Simulation summary

Formula & Case & Theory & Remark & Result \\
\hline
clean m-HfO₂(1̄11) & surface Hf atom (bonded to 6 O, and to N of the adsorbate; 1.3 Å below the adsorbate-free surface's top heavy atom) beside intact adsorbed pyridine, at a coverage of 0.76/nm² & r²SCAN ΔSCF on r²SCAN+rVV10 geometries & its lab check passed, but had no case like this; less sure for a transition metal in a compound & XPS chemical shift of Hf 4f7/2 from the substrate component 0.03 eV; initial-state part of BE(Hf 4f7/2) − BE(substrate Hf 4f7/2) -0.01 eV; screening component of the substrate-referenced hafnium 4f7/2 binding-energy shift 0.04 eV \\
amorphous In-Ga-O with In:Ga = 2:1 & In atom (bonded to 6 O at 2.05 to 2.45 Å), pristine, quenched model 2 & r²SCAN with semicore states & such values missed their lab check, which had only other elements; a learned potential made the glass & QCC C_Q for In-115 357 MHz \\
transition state of the gas-phase reaction Si(CH3)3(NHSi(CH3)3) + Si(OH)(CH3)(OSiH3)2 → Si(CH3)(OSiH3)2(OSi(CH3)3) + Si(CH3)3(NH2) & singlet path; second reactant: a molecular model of a silanol beside a methyl; surface modeled: a low-k organosilicate & ωB97X-D3(BJ) & - & length of the forming H–N bond 1.05 angstrom; Mayer bond order of the forming H-N bond 0.81 \\
In-Ga-Zn oxide (amorphous, 5:1:6 metal atomic ratio) & O atom (bonded to 2 In and 2 Zn; 3.69 Å from the defect) at an O vacancy holding one H (charge -1; as H on metal; the missing O was bonded to 3 In; nearest metals In at 1.9 Å, In at 2.2 Å, In at 2.4 Å, In at 2.5 Å and Ga at 3.6 Å) & r2SCAN & not checked against measurements; a learned potential made the glass; it may ionize in a larger cell; metals trap two of the electrons, and in HSE06 such forms are almost never as stable as charge +1; includes a lasting rearrangement of the glass; without the cell's charged background, about 0.2 eV higher per unit of positive charge; with the core hole its sign may differ & initial-state ΔBE(O 1s) vs. the O mean in the defect-free film -0.21 eV; initial-state O 1s core-level shift (CLS) from the same atom's binding energy in the pristine structure -0.01 eV \\
MoO₂F adsorbed on the Mo (321) facet & - & r²SCAN+rVV10//rev-vdW-DF2 & the same calculation in rev-vdW-DF2 missed its lab check & adsorbate binding energy (negative = attractive) -6.66 eV; ΔEf [Mo(s), HF(g), H₂O(g), H₂(g) reference] -4.62 eV \\
aqueous-phase germanium–silicon bond oxidation of Ge(OSiH₃)(SiH₃)₂-SiH₃ (a model cluster for SiGe covered by its native oxide) with H₂O₂ as the oxidant & alternative path (not the lowest found) via multi-step oxidation, 3 extra explicit waters, 1 M etchant & PBE0-D3(BJ)/SMD//B3LYP-D4 & this method missed its lab check; ωB97M-V's barriers for Ge and SiGe are far above those from measured etch rates & Gibbs energy of activation at 25 °C taken as the largest increase from the reactants or any preceding minimum 95.2 kJ/mol \\
a-Al₂O₃ (7.2 OH/nm²) & HfCl4 adsorbed on a full inhibitor layer of butylphosphonic acid (bound by BuPO3H2 + OH* → PC4H10O3* + H2O; 5.4 per nm²), slab cell with a surface area of 1.11 nm² & HSE06-D3(BJ)//r²SCAN+rVV10 & not checked against measurements; one patch of a glass that a learned potential made; the reference layer relaxed to a lower form; the slab has a lower form & non-dissociative adsorption energy (negative if bound) -0.49 eV \\
gaseous Pd(hfac)⁻ & anion of: (hexafluoroacetylacetonato)palladium & ωB97M-V//ωB97X-D3(BJ) & - & ground-state spin multiplicity (2S + 1) 1 \\